Calculated properties

With HSE, we obtain for Nb substituting for Mg in MgC2 in P42/mnm (1 in 16) a lattice constant a of 3.930 Å, a lattice constant c of 4.888 Å, a mean distance from the doped site to its 2 nearest neighbours of 2.201 Å and a change in volume per atom of -1.126 %. Calculations on Mn<sub>3</sub>Ge<sub>2</sub> in R-3m with SCAN+rVV10 yield a magnetic moment of 1.59 μB per atom. With GGA-PBEsol, we obtain for Cs substituting for Ba in Ba2CaS3 in P-3m1 (1 in 8) a substitution energy of 3.79 eV. Calculations on tin-site sulfur (S<sub>Sn</sub>) in antiperovskite Ba<sub>3</sub>SnO (1 in 7) with HSE yield a substitution energy of -0.25 eV. Calculations on Rb<sub>2</sub>Na<sub>2</sub>Cd<sub>2</sub>Te<sub>3</sub>Se in Pm with SevenNet-0 (machine-learned potential) yield a bulk modulus of 10 GPa. With GGA-PBEsol, we obtain for Sb substituting for In in In2Si2O7 in C2/m (1 in 10) a substitution energy of 1.43 eV. Calculations on the N_{O} defect in trigonal BaBe2ZnB2O6F2 in P-3 (5.56% N substitution) with r2SCAN+D3(BJ)-ATM yield a net spin moment of the cell of 1 μB and a largest spin moment on one atom of 0.491 μB. Calculations on Sc<sub>3</sub>FeIn<sub>3</sub>Ge<sub>2</sub>(10-10) surface in P-62m (6.1 Å film) with HSE yield a magnetic moment of 0.25 μB per atom. With PET-OMat-S (machine-learned potential), we obtain for Pb<sub>2</sub>Sn<sub>2</sub>SSe<sub>3</sub> in P4mm a volume of 28.4 Å³ per atom. With OFR2, we obtain for carbon-site germanium (Ge<sub>C</sub>) (site 2 of 2) in Ti<sub>4</sub>C<sub>3</sub>O in Cmmm (1 in 12) a density of states within about 0.4 eV of the Fermi level of 0.352 states/eV per atom. With rigid-ion Morse (force field), we obtain for Fe<sub>2</sub>GeO<sub>5</sub>(001) surface in Cmcm (9.4 Å film) a surface energy of 2.34 J/m². With MS2, we obtain for carbon-site chlorine (Cl<sub>C</sub>) in Mo<sub>4</sub>InGeC<sub>2</sub> in P-6m2 (1 in 8) (remark: doubtful: it includes the strain energy of another functional's geometry) a substitution energy of 2.96 eV. With GGA-PBEsol, we obtain for indium-site cadmium (Cd<sub>In</sub>) in Au<sub>2</sub>In in Cmc2<sub>1</sub> (1 in 12) (remark: doubtful) a substitution energy of 0.14 eV. Calculations on Sb substituting for P (site 3 of 3) in Al4NP3 in R3m (1 in 12) with r2SCAN+rVV10 yield a substitution energy of 2.25 eV. With r²SCAN, we obtain for FeZnSn<sub>2</sub>O<sub>6</sub> in R3 (remark: doubtful: the run may have ended in a false, metastable or unconverged electronic or spin state) a density of states within about 0.4 eV of the Fermi level of 0.288 states/eV per atom, a spin polarisation near the Fermi level of -94.42 % and a largest spin moment on one atom of 3.631 μB. With GGA-PBEsol, we obtain for SrHg<sub>2</sub>InSb in C2/m a formation energy of -0.41 eV per atom. With GGA-PBEsol, we obtain for a neutral missing phosphorus atom (v<sub>P</sub>) (site 2 of 5) in TaNb<sub>5</sub>AsP<sub>5</sub> in P1 (48-atom cell) a calculated gap between filled and empty levels of 0.000 eV. With HSE, we obtain for silver-site mercury (Hg<sub>Ag</sub>) in NaAg<sub>3</sub>TiTe<sub>4</sub> in P-43m (1 in 12) a calculated gap between filled and empty levels of 0.644 eV, a net spin moment of the cell of 1 μB and a largest spin moment on one atom of 0.565 μB. Calculations on P substituting for O in CaScAsO in Pmma (1 in 8) with GGA-PBEsol yield a substitution energy of 6.60 eV. With GGA-PBEsol, we obtain for Sr<sub>4</sub>Cu<sub>2</sub>Al<sub>3</sub>(010) surface in C2/m (6.0 Å film) a mean distance to the nearest neighbour of 2.699 Å, a distance between the film's outermost nuclei of 4.718 Å and a shortest distance between two atoms of 2.425 Å. Calculations on Ag<sub>2</sub>SiSe<sub>3</sub>(010) surface in Cmc2<sub>1</sub> (10.8 Å film) with HSE yield an electron affinity of 3.88 eV. With GGA-PBEsol, we obtain for BaPtPdAl2 in Cmme (remark: doubtful: it relaxed to a cell whose proportions differ from the given one's by over 8%; without LO-TO splitting) a highest zone-center phonon of 281 cm⁻¹. Calculations on NbV<sub>2</sub>C<sub>2</sub>(11-20) surface in R-3m (9.0 Å film) with HSE yield a work function of 3.56 eV. With GGA-PBEsol, we obtain for a two-dimensional crystal of SnPt<sub>3</sub>S<sub>2</sub>Se<sub>6</sub> (remark: doubtful) an electron affinity of 4.65 eV. Calculations on Re substituting for Fe in Fe3Ge in Pm-3m (16.7% Re) with r²SCAN yield a density of states within about 0.4 eV of the Fermi level of 0.392 states/eV per atom, a spin polarisation near the Fermi level of -42.31 %, a net spin moment of the cell of 13.9 μB and a largest spin moment on one atom of 2.817 μB. Calculations on tellurium-site phosphorus (P<sub>Te</sub>) (next to 1 Al) in LaAlTe<sub>2</sub> in Pm (1 in 12) with HSE yield a substitution energy of 1.01 eV. Calculations on the (001) surface of BaCuBSe3 in C2/m (14.1 Å film) with HSE yield a mean distance to the nearest neighbour of 2.229 Å, a distance between the film's outermost nuclei of 11.95 Å and a shortest distance between two atoms of 1.925 Å. With GGA-PBEsol, we obtain for Ca6AgGa5 in Cmmm a bulk modulus of 42 GPa. Calculations on Pd<sub>6</sub>Ni<sub>2</sub>AgSn<sub>3</sub> in C2/m with GGA-PBEsol yield a mean distance from Ni to its 12 nearest neighbours of 2.771 Å and a mean distance from Ag to its 12 nearest neighbours of 2.807 Å. With r²SCAN, we obtain for Y<sub>4</sub>PdZn<sub>2</sub>Al in R-3m a density of states within about 0.2 eV of the Fermi level of 0.576 states/eV per atom. With HSEsol, we obtain for Sr<sub>6</sub>AlInO<sub>2</sub> in Fm-3m a calculated band gap of 0.00 eV. Calculations on a neutral Tl vacancy in LiTl2FeF6 in Fm-3m (40-atom cell) with r²SCAN (remark: doubtful: the moment doesn't fit the electron count, so bands are partly filled on this k-mesh) yield a calculated widest gap near the Fermi level of 2.233 eV and a calculated gap between filled and empty levels of 0.000 eV.